{"compound": "Ba4Mg4SbAs3F4(110) surface", "space_group": "P4mm", "method": "DFT-r2SCAN", "surface energy per unit area [J m⁻²]": 0.79}
{"compound": "ordered MgTe0.875S0.125", "space_group": "P-43m", "method": "r²SCAN+rVV10", "net magnetization [μB per atom]": 0.00}